Computed values

We ran r2SCAN meta-GGA on AgGaSeTe [Cm] and found that its V/N is 23.4 A^3/atom.
When tetragonal Ruddlesden-Popper Hf2O7Sr3 is calculated with GGA-PBE, the V/N is 15.0 A^3/atom.